Computed values

cubic triniobium aluminide (Nb$_3$Al) [Pm-3n, #223], substrate-free layer, 1.76 nm thick, parallel to the (100) plane, 13 atomic planes, Al/Nb termination top and bottom, 300 K, I ∥ less conductive in-plane <100> axis by PBEsol on rescaled r2SCAN geometries (remark: not checked against measurements; functionals differ widely on its moments) → ballistic conductance per width (Fermi level shifted by -0.2 eV) 10.6 G₀/nm, ballistic conductance per width (Fermi level shifted by -0.1 eV) 9.97 G₀/nm, ballistic conductance per width (Fermi level shifted by +0.1 eV) 9.84 G₀/nm, ballistic conductance per width (Fermi level shifted by +0.2 eV) 10.7 G₀/nm
amorphous Ga-Zn oxide (Ga:Zn = 5:1), O atom (bonded to 3 Ga; 2.90 Å from the defect) at interstitial H (charge -1; as H on metal; nearest metals Ga at 1.5 Å, Zn at 2.0 Å, Ga at 3.0 Å, Ga at 3.3 Å and Ga at 3.3 Å) by r²SCAN (remark: not checked against measurements; a learned potential made the glass; usually not the lowest form at this charge; includes a lasting rearrangement of the glass; without the cell's charged background, about 0.2 eV higher per unit of positive charge; with the core hole its sign may differ) → initial-state O 1s binding-energy shift (relative to its element's mean in the defect-free film) 0.45 eV, initial-state O 1s binding-energy shift (relative to the same atom without the defect) -0.01 eV